Calculated properties

compound; symmetry; case; observed; method; remark; result
(10-10) HfNb₂CN₂ surface; P-3m1, #164; 8.2 Å thin film; -; vdW-DF-C09; -; DOS within ~0.2 eV of E_F 0.401 states/eV per atom
MoSeTe; P6₃mc, #186; -; -; rev-vdW-DF2; -; hole effective mass (harmonic mean over directions) 1.176 mₑ
ZrGaH₃; Cmcm, #63; -; -; SevenNet-0 (machine-learned potential); -; V/N 10.2 Å³ per atom
(0 1 0) Cd₃Se₂S surface; Cmc2₁, #36; 3.7 Å thin film; -; HSE06@PBE; -; E_vac − E_CBM 3.60 eV
MnS₂; Fd-3m, #227; -; MnS2 (Pa-3): ordered moment = 5 μB (for Mn, 4.2 K); MS2; -; "DOS within ~0.4 eV of E_F 0.180 states/eV per atom; largest local spin magnetic moment μ_spin 2.840 Bohr magnetons"
Ge₆Si; C2/m, #12; neutral silicon vacancy (VSi), cell size N_atoms = 56; -; GFN1-xTB (tight binding); -; calculated ε(lowest unoccupied) − ε(highest occupied) 0.000 eV
CoRhAl; P3m1; (11-20) surface, 6.7 Å film; -; PBEsol; -; surface energy 2.17 J m-2
(0 1 0) SnGeO₄ surface; Cmmm, #65; 13.3 Å thin film; -; HSE06@PBE; -; calculated E_g (direct) 2.308 eV
(1 0 0) epsilon-Cu₃Sn surface; Pmmn, #59; 4.3 Å thin film; -; PBEsol; -; work function φ 4.60 eV
HgZn2SeTe2; P3m1; neutral Hg-on-Te antisite (next to 4 Zn), 24-atom cell, from the pure elements; -; PBEsol; -; formation energy E_f 2.39 eV
TiCrP; P-62m, #189; substitutional manganese impurity at the chromium site (MnCr), 1 out of 9; -; PBEsol; -; substitution energy -0.40 eV
Al3P2As; -; (100) film, about 8 Å thick ({110} on the underlying cubic axes), with N for the outermost As; -; HSE06; -; IP 5.77 eV
BiSbBr₆; C2, #5; -; -; revPBE+D3(BJ); doubtful: it includes the strain energy of another functional's geometry; formation energy from the elements -0.91 eV/atom
Sb₄Se₅S; -; two-dimensional crystal; -; r2SCAN; doubtful: it includes the strain energy of another functional's geometry; mixing energy relative to isostructural Sb₂S₃ and Sb₂Se₃ sheets -3.984 meV atom⁻¹
Ga₂Al₃Sb₅; C2, #5; -; -; r2SCAN; doubtful: it includes the strain energy of another functional's geometry; formation energy from the elements -0.25 eV/atom
(11-20) wurtzite AlP surface; P6₃mc, #186; 11.7 Å thin film; -; LDA; -; E_vac − E_CBM 3.96 eV